According to spin-polarized r2SCAN+rVV10 on geometries relaxed without spin, a wurtzite Al<sub>0.67</sub>Sc<sub>0.33</sub>N(0001) capacitor with short-circuited Pt(111) electrodes (8 cation planes thick, ordered alloy with zigzag chains of the rarer cation, at -1% biaxial strain, fcc Pt strained to fit the film, abrupt single-domain model) (remark: the same calculation in HSE06 missed its lab check) has an electron barrier (interface that the polarization points away from) of 2.00 eV, an electron barrier (interface that the polarization points toward) of 2.35 eV, a hole barrier (interface that the polarization points away from) of 1.47 eV and a hole barrier (interface that the polarization points toward) of 1.11 eV.
At the LDA on r2SCAN+rVV10 geometries level, a shorted metal-ferroelectric-metal structure of Pca2_1 Hf<sub>0.5</sub>Zr<sub>0.5</sub>O<sub>2</sub>(111) with Ru(0001) as top and bottom electrodes (6 cation planes thick, ordered alloy, hcp Ru strained to fit the film, abrupt single-domain model, polarization counted from cubic fluorite) (remark: the same calculation in HSE06 missed its lab check) shows an electron barrier (interface that the polarization points away from) of 1.50 eV, an electron barrier (interface that the polarization points toward) of 1.68 eV, a hole barrier (interface that the polarization points away from) of 2.46 eV and a hole barrier (interface that the polarization points toward) of 2.28 eV.
According to RPBE on r2SCAN+rVV10 geometries, a short-circuited NiSi<sub>2</sub>(111)/GaN(0001)/NiSi<sub>2</sub>(111) capacitor with a wurtzite film and Si-terminated electrodes (8 cation planes thick, fluorite-type NiSi2 strained to fit the film, abrupt single-domain model) (remark: the same calculation in HSE06 missed its lab check; carriers spilled into the film in r2SCAN+rVV10, so barriers and fields reflect a pinned band edge, not the interface; in GaN, electron barriers came out too high and hole barriers too low) has an electron barrier (interface that the polarization points away from) of -0.30 eV, an electron barrier (interface that the polarization points toward) of 0.72 eV, a hole barrier (interface that the polarization points away from) of 2.29 eV and a hole barrier (interface that the polarization points toward) of 1.27 eV.
At the TASK on r2SCAN+rVV10 geometries level, a wurtzite Al<sub>0.67</sub>Sc<sub>0.33</sub>N(0001) capacitor with short-circuited Mo(110) electrodes (8 cation planes thick, ordered alloy with zigzag chains of the rarer cation, bcc Mo strained to fit the film, abrupt single-domain model, with 2/3 N added for each outermost cation at its top interface, polarized away from the top interface) (remark: the same calculation in HSE06 missed its lab check; an electrode reconstructed) shows an electron barrier (interface that the polarization points away from) of 2.22 eV, an electron barrier (interface that the polarization points toward) of 1.73 eV, a hole barrier (interface that the polarization points away from) of 1.64 eV and a hole barrier (interface that the polarization points toward) of 2.13 eV.
According to spin-polarized r2SCAN+rVV10 on geometries relaxed without spin, a (001)-oriented SrRuO<sub>3</sub>/P4mm-BaTiO<sub>3</sub>/SrRuO<sub>3</sub> heterostructure with SrO-terminated electrodes under short-circuit boundary conditions (17 cation planes thick, ending in TiO2, at -1% biaxial strain, cubic perovskite SrRuO3 strained to fit the film, abrupt single-domain model) (remark: the same calculation in HSE06 missed its lab check; sensitive to spin; a band edge is near the Fermi level in r2SCAN+rVV10, so carriers may spill into the film) has an electron barrier (interface that the polarization points away from) of 1.10 eV, an electron barrier (interface that the polarization points toward) of 0.17 eV, a hole barrier (interface that the polarization points away from) of 1.13 eV and a hole barrier (interface that the polarization points toward) of 2.07 eV.
According to r2SCAN+rVV10, a shorted capacitor of wurtzite Al0.67Sc0.33N (0001) between N-ended NbN(111) electrodes (8 cation planes thick, ordered alloy with zigzag chains of the rarer cation, rock-salt NbN strained to fit the film, abrupt single-domain model) (remark: the same calculation in HSE06 missed its lab check; the electrode is strained by up to 5.0%; an electrode reconstructed) has an electron barrier (interface that the polarization points away from) of 1.63 eV, an electron barrier (interface that the polarization points toward) of 1.53 eV, a hole barrier (interface that the polarization points away from) of 1.70 eV and a hole barrier (interface that the polarization points toward) of 1.81 eV.
At the r2SCAN+rVV10 level, a shorted capacitor of tetragonal (P4mm) BaTiO3 (001) between Pt(001) electrodes (21 cation planes thick, ending in TiO2, fcc Pt strained to fit the film, abrupt single-domain model) (remark: the same calculation in HSE06 missed its lab check; carriers spilled into the film in r2SCAN+rVV10, so barriers and fields reflect a pinned band edge, not the interface) shows an electron barrier (interface that the polarization points away from) of 0.35 eV, an electron barrier (interface that the polarization points toward) of -0.26 eV, a hole barrier (interface that the polarization points away from) of 1.86 eV and a hole barrier (interface that the polarization points toward) of 2.47 eV.
According to spin-polarized r2SCAN+rVV10 on geometries relaxed without spin, a shorted capacitor of polar (Pca21) Hf0.5Zr0.5O2 (001) between Ti-ended TiN(111) electrodes (8 cation planes thick, ordered alloy, rock-salt TiN strained to fit the film, abrupt single-domain model, polarization counted from cubic fluorite, with 1/2 N added for each outermost cation at its top interface, polarized toward the top interface) (remark: the same calculation in HSE06 missed its lab check; a band edge is near the Fermi level in r2SCAN+rVV10, so carriers may spill into the film) has an electron barrier (interface that the polarization points away from) of 0.76 eV, an electron barrier (interface that the polarization points toward) of 0.32 eV, a hole barrier (interface that the polarization points away from) of 3.82 eV and a hole barrier (interface that the polarization points toward) of 4.26 eV.
At the r2SCAN+rVV10 level, a wurtzite-type AlN(0001) layer contacted on both sides by grounded TiN(110) electrodes (8 cation planes thick, rock-salt TiN strained to fit the film, abrupt single-domain model) (remark: the same calculation in HSE06 missed its lab check; the electrode is strained by up to 6.0%) shows an electron barrier (interface that the polarization points away from) of 3.54 eV, an electron barrier (interface that the polarization points toward) of 2.08 eV, a hole barrier (interface that the polarization points away from) of 1.34 eV and a hole barrier (interface that the polarization points toward) of 2.80 eV.
According to HSE06 band edges on the r2SCAN+rVV10 line-up, a short-circuited capacitor of tetragonal P4mm BaTiO<sub>3</sub>(001) with O-terminated RuO<sub>2</sub>(110) electrodes (11 cation planes thick, ending in TiO2, rutile RuO2 strained to fit the film, abrupt single-domain model) (remark: this method missed its lab check; sensitive to spin) has an electron barrier (interface that the polarization points away from) of 1.43 eV, an electron barrier (interface that the polarization points toward) of 1.43 eV, a hole barrier (interface that the polarization points away from) of 1.86 eV and a hole barrier (interface that the polarization points toward) of 1.86 eV.
At the LDA on r2SCAN+rVV10 geometries level, a wurtzite Al<sub>0.86</sub>Sc<sub>0.14</sub>N(0001) capacitor with short-circuited Pt(111) electrodes (8 cation planes thick, ordered alloy with zigzag chains of the rarer cation, fcc Pt strained to fit the film, abrupt single-domain model) (remark: the same calculation in HSE06 missed its lab check) shows an electron barrier (interface that the polarization points away from) of 2.07 eV, an electron barrier (interface that the polarization points toward) of 2.25 eV, a hole barrier (interface that the polarization points away from) of 1.32 eV and a hole barrier (interface that the polarization points toward) of 1.13 eV.
At the LDA on r2SCAN+rVV10 geometries level, a TiC(001)/P4mm-BaTiO<sub>3</sub>(001)/TiC(001) capacitor under short-circuit boundary conditions (17 cation planes thick, ending in BaO, rock-salt TiC strained to fit the film, abrupt single-domain model) (remark: the same calculation in HSE06 missed its lab check; the electrode is strained by up to 8.2%; carriers spilled into the film in r2SCAN+rVV10, so barriers and fields reflect a pinned band edge, not the interface) shows an electron barrier (interface that the polarization points away from) of -0.21 eV, an electron barrier (interface that the polarization points toward) of -0.01 eV, a hole barrier (interface that the polarization points away from) of 1.99 eV and a hole barrier (interface that the polarization points toward) of 1.79 eV.